Computed values

compound & system & theory & remark & ruthenium 3d5/2 core-electron binding energy shift (ΔCEBE) from the same level in the substrate [eV] \\
\hline
bare RuAl(110) & surface Ru atom (bonded to 6 Al and 4 Ru, and to 2 Cl of the adsorbate; 0.2 Å above the adsorbate-free surface's top heavy atom) beside reacted WCl6 (split into Cl4W (on Al and Ru) and 2 × Cl (on Al and Ru)), coverage 1.00 per nm² & PBEsol ΔSCF on r2SCAN+rVV10 geometries & its lab check passed, but had no case like this; other products may be lower & 0.20 \\